Simulation summary

compound & system & theory & remark & result \\
\hline
CH$_{3}$CH$_{2}$I* decomposition to C$_{2}$H$_{5}$* + I* over Ir(111) in the presence of coadsorbed ethylcyclopentadienyl (EtCp) at 1.9 nm⁻² & 1.61 nm² cell & harmonic transition-state theory on r2SCAN+rVV10//rev-vdW-DF2 & the same calculation in rev-vdW-DF2 missed its lab check on clean surfaces' barriers; further bonds break past the saddle & log10 of the forward rate constant in s⁻¹ at 200 °C 10.4; log10 of the forward rate constant in s⁻¹ at 300 °C 10.8; log10 of the forward rate constant in s⁻¹ at 400 °C 11.1; lg(k$_{rev}$/s⁻¹) at 300 °C, site-normalised, unit coverages -1.9 \\
SiCl$_{4}$* → SiCl$_{3}$* + Cl* on Ni/Si-terminated NiSi(111) with 1.7 preadsorbed CH$_{2}$CHCH$_{2}$ per nm² & 1.16 nm² cell & harmonic transition-state theory on r2SCAN+rVV10//rev-vdW-DF2 & the same calculation in rev-vdW-DF2 missed its lab check on clean surfaces' barriers; DFT didn't follow the whole path; may be too fast, as any rise to the separated fragments isn't counted & log10 of the forward rate constant in s⁻¹ at 200 °C 6.7; log10 of the forward rate constant in s⁻¹ at 300 °C 7.7; log10 of the forward rate constant in s⁻¹ at 400 °C 8.4; log10 of the probability of reaction per impinging gas molecule at 300 °C, provided the layer does not block it -4.1 \\
MoO$_{2}$(acac)2* → MoO(acac)2* + O* step on the (110) facet of Mo with a preadsorbed Si layer of 11.4 per nm² & 1.75 nm² cell, acac: acetylacetonate & harmonic transition-state theory on r2SCAN+rVV10//rev-vdW-DF2 & the same calculation in rev-vdW-DF2 missed its lab check on clean surfaces' barriers; the surface itself rearranges; only an estimate, as no saddle converged; may be too fast, as any rise to the separated fragments isn't counted & log10 of the forward rate constant in s⁻¹ at 200 °C -0.8; log10 of the forward rate constant in s⁻¹ at 300 °C 1.5; log10 of the forward rate constant in s⁻¹ at 400 °C 3.1; log10 of the probability of reaction per surface impingement from the gas at 300 °C 0.0 \\
O transfer from adsorbed N$_{2}$O to the surface, leaving adsorbed N$_{2}$, on Ru(0001) already bearing 1.9 MeCp ligands per square nanometer & 1.59 nm² cell & harmonic transition-state theory on optB88-vdW//rev-vdW-DF2 & the same calculation in rev-vdW-DF2 missed its lab check on clean surfaces' barriers & log10 of the forward rate constant in s⁻¹ at 200 °C 12.1; log10 of the forward rate constant in s⁻¹ at 300 °C 12.3; log10 of the forward rate constant in s⁻¹ at 400 °C 12.4; lg(k$_{rev}$/s⁻¹) at 300 °C, site-normalised, unit coverages -12.9; log10 of the probability of reaction per impinging gas molecule at 300 °C, provided the layer does not block it 0.0 \\
CHC(O)CHCC(a) → CCCHC(C)O(a) + H(a) on the Rh(100) facet & - & harmonic transition-state theory on RPBE//rev-vdW-DF2 & - & log10 of the forward rate constant in s⁻¹ at 200 °C 9.7; log10 of the forward rate constant in s⁻¹ at 300 °C 10.5; log10 of the forward rate constant in s⁻¹ at 400 °C 11.1; lg(k$_{rev}$/s⁻¹) at 300 °C, site-normalised, unit coverages 6.9 \\